DFT results

## ScInSe3 in P6_3/mmc
PBE results
remark: without LO-TO splitting
highest zone-center phonon: 296 cm-1

## HfTiSi4 in Amm2
PBEsol results
density of states within about 0.2 eV of the Fermi level: 0.239 states/eV per atom